First-principles data

amorphous-phase GeSe2, reaction Se-Se + CH3OH → Se-OCH3 + H-Se of one molecule with one Se-Se bond, minimum over the sampled bonds of this type by rev-vdW-DF2 on r2SCAN+rVV10 geometries (remark: barely checked against measurements; a learned potential made the glass; probably about 0.2 eV too low, to judge by coupled cluster on molecules; a higher saddle may lie on the way) -> transition-state energy relative to the gas-phase molecule and pristine glass 1.24 eV
BPSG oxide with atomic ratios B/Si = 3/14 and P/Si = 2/14 (simulation cell Si28B6P4O75), reaction P=O + HCl → P(Cl)-OH of one molecule with one P=O bond, minimum over the sampled bonds of this type by PBE0-D3(BJ) on r2SCAN+rVV10 geometries (remark: barely checked against measurements; the glass is a bond-switching model; probably about 0.2 eV too low, to judge by coupled cluster on molecules; the molecule may have easier ways to react) -> transition-state energy relative to the gas-phase molecule and pristine glass 0.61 eV
β-phase Si3N4 (0001) surface functionalized with NH2 at 6.0 groups/nm² and NH at 6.0 groups/nm², etch step (*N)2(*NH)Si(OH) + HCl(g) → (*N)2(*NH)SiCl + H2O(g) (HCl replacing OH), simulation cell of 1.50 nm² by r2SCAN+rVV10 (remark: this method missed its lab check on barriers; a higher saddle may lie on the way) -> TS energy relative to isolated reactants 1.41 eV, E(TS) − E(adsorbed products) 1.60 eV
hydroxylated rutile SnO2(110), with 4.7 terminal OH and 4.7 bridging OH per nm², etch step *Sn + *OH + HBr(g) → *Sn-Br + H2O(g) (HBr turning OH into H2O), simulation cell of 1.29 nm² by rev-vdW-DF2//r2SCAN+rVV10 (remark: not checked against measurements; a higher saddle may lie on the way; a lower path may exist; sensitive to the slab's thickness; the saddle covers only a later part of the step) -> TS energy relative to isolated reactants -0.05 eV
amorphous SiOCN with 11% H (modelled as Si40O40N18C10H14), reaction Si-N + H2S → Si-SH + H-N of one molecule with one Si-N bond, mean over 3 typical bonds by r2SCAN on r2SCAN+rVV10 geometries (remark: barely checked against measurements; the glass is a bond-switching model; probably about 0.2 eV too low, to judge by coupled cluster on molecules; at some sites the attacked bond doesn't fully break) -> transition-state energy relative to the gas-phase molecule and pristine glass 2.50 eV, transition-state energy above the molecule's lowest state beside the bond 2.66 eV
(110) CuCl, ligand transfer Cl* + Hdmae → dmae* + HCl (dmae = 2-dimethylaminoethoxide), which hands dmae to a top Cu atom (originally bonded to 3 Cl), surface area of 1.60 nm² per cell by r2SCAN+rVV10 (remark: this method missed its lab check on barriers; a bond has opened before the start, over an unknown barrier; a lower path may exist; the saddle may be that of another motion; the whole slab distorted, so it may not be the real surface) -> transition state energy with respect to the separated reactants 0.60 eV, reverse reaction barrier with the products still adsorbed 0.12 eV
OSG network (SiCOH) of composition Si32C16O48H32 whose bridging units are 25% CH2, reaction Si-O + CH3OH → Si-OCH3 + H-O of one molecule with one Si-O bond, scissile bond 1.64 Å, one site picked for low product energy, Si reaction center bound to 3 O and 1 C, departing O bound to 2 Si at 135° from the scissile bond by PBE0-D3(BJ) on r2SCAN+rVV10 geometries (remark: barely checked against measurements; the glass is a bond-switching model; probably about 0.2 eV too low, to judge by coupled cluster on molecules) -> transition-state energy relative to the gas-phase molecule and pristine glass 1.24 eV, transition-state energy above the molecule's lowest state beside the bond 1.67 eV
organosilicate glass (SiCOH) with one methyl group to three Si (modelled as Si30C10O55H30), reaction Si-CH3 + H2S → Si-SH + CH4 of one molecule with one Si-CH3 bond, lowest found in a search over such bonds by r2SCAN on r2SCAN+rVV10 geometries (remark: barely checked against measurements; the glass is a bond-switching model; probably about 0.2 eV too low, to judge by coupled cluster on molecules) -> transition-state energy relative to the gas-phase molecule and pristine glass 2.24 eV
amorphous-phase Ga2O3, reaction Ga-O + H2 → Ga-H + H-O of one molecule with one Ga-O bond, minimum over the sampled bonds of this type by r2SCAN+rVV10 (remark: barely checked against measurements; a learned potential made the glass; probably about 0.2 eV too low, to judge by coupled cluster on molecules; the search is unsure in glasses with a metal; reducing the cations instead may be far more favourable; includes a lasting rearrangement of the glass) -> transition-state energy relative to the gas-phase molecule and pristine glass 0.39 eV
hydrogenated amorphous carbon (a-C:H) with 36% H (modelled as C96H54), reaction C-C + HBr → C-Br + H-C of one molecule with one C-C bond, at one 1.58 Å bond picked as typical, with the attacked C bonded to 2 H and 2 C, and the leaving C to 1 H and 3 C at angles of 101°, 106° and 113° to the bond by r2SCAN on r2SCAN+rVV10 geometries (remark: barely checked against measurements; the glass is a bond-switching model; probably about 0.2 eV too low, to judge by coupled cluster on molecules; the highest of 2 saddles) -> transition-state energy relative to the gas-phase molecule and pristine glass 2.85 eV, transition-state energy above the molecule's lowest state beside the bond 1.69 eV
α-cristobalite SiO2(101) with 4.9 F per nm², etch step (*O)SiF3 + Cl(g) → *O• + SiClF3(g) (Cl• breaking the last Si-O back bond, from the Si side; once the site has reacted with 2 HF), 1.63 nm² cell by HSE06-D3(BJ)//r2SCAN+rVV10 with a ωB97M-V cluster correction (remark: r2SCAN+rVV10 missed its lab check on barriers; semilocal DFT tends to lower or remove radicals' barriers; without the halogen atom's spin-orbit coupling) -> transition state energy with respect to the separated reactants 1.59 eV
amorphous Si4O5N2, reaction Si-O + HBr → Si-Br + H-O of one molecule with one Si-O bond, at one 1.66 Å bond picked as typical, with the attacked Si bonded to 3 O and 1 N, and the leaving O to 2 Si at an angle of 93° to the bond by r2SCAN+rVV10 (remark: barely checked against measurements; a learned potential made the glass; probably about 0.2 eV too low, to judge by coupled cluster on molecules; the attacked bond doesn't fully break) -> transition-state energy relative to the gas-phase molecule and pristine glass 2.12 eV, transition-state energy above the molecule's lowest state beside the bond 0.76 eV
BSG dielectric containing four boron atoms per 15 silicon atoms (represented by Si30B8O72), reaction Si-O + HCl → Si-Cl + H-O of one molecule with one Si-O bond, mean of representative bonds, n = 3 by rev-vdW-DF2 on r2SCAN+rVV10 geometries (remark: barely checked against measurements; the glass is a bond-switching model; probably about 0.2 eV too low, to judge by coupled cluster on molecules) -> transition-state energy relative to the gas-phase molecule and pristine glass 1.49 eV, transition-state energy above the molecule's lowest state beside the bond 1.53 eV
amorphous As2Se3, reaction Se-Se + H2 → Se-H + H-Se of one molecule with one Se-Se bond, at one 2.37 Å bond picked for a low transition state, with the attacked Se bonded to 1 Se and 1 As, and the leaving Se to 1 Se and 1 As at an angle of 86° to the bond by rev-vdW-DF2 on r2SCAN+rVV10 geometries (remark: barely checked against measurements; a learned potential made the glass; other bonds change too; probably about 0.2 eV too low, to judge by coupled cluster on molecules) -> transition-state energy relative to the gas-phase molecule and pristine glass 1.20 eV, transition-state energy above the molecule's lowest state beside the bond 1.14 eV
amorphous-phase Nb2O5, reaction Nb-O + HF → Nb-F + H-O of one molecule with one Nb-O bond, one representative site, d(Nb–O) = 2 Å, ∠Nb–O–Nb = 163°, attacked Nb bound to 6 O, leaving O to 2 Nb by r2SCAN on r2SCAN+rVV10 geometries (remark: barely checked against measurements; a learned potential made the glass; other bonds change too; probably about 0.2 eV too low, to judge by coupled cluster on molecules; the search is unsure in glasses with a metal; the attacked bond doesn't fully break) -> transition-state energy relative to the gas-phase molecule and pristine glass 0.40 eV
(111) surface of silicon with one F atop every top-layer Si atom, etch step (*Si)SiF3 + Cl(g) → *Si• + SiClF3(g) (Cl• breaking the last Si-Si back bond; once the site has reacted with 2 F2), surface area of 1.15 nm² per cell by r2SCAN+rVV10 (remark: this method missed its lab check on barriers; an adsorbed atom starts beneath the surface; semilocal DFT tends to lower or remove radicals' barriers; without the halogen atom's spin-orbit coupling) -> transition state energy with respect to the separated reactants -0.01 eV